Computed values

* L11 PtCu (R-3m), neutral N interstitial, 32-atom cell: GGA-PBEsol density of states within about 0.4 eV of the Fermi level 0.517 states/eV per atom
* Hf2Ti2C3N (R3m), neutral C vacancy (site 3 of 3), 32-atom cell: LAK density of states within about 0.4 eV of the Fermi level 0.222 states/eV per atom
* A15 Nb3Sn (Pm-3n): SCAN density of states within about 0.4 eV of the Fermi level 1.093 states/eV per atom
* HfZrCN (#123), neutral nitrogen vacancy defect, 32-atom host supercell: r²SCAN+SOC density of states within about 0.4 eV of the Fermi level 0.232 states/eV per atom